Computed values

We ran r²SCAN+rVV10 on Y(0001) bonded to TaN-terminated TaN(11−21) (ε-TaN type) and found that its spacing is 1.99 Å.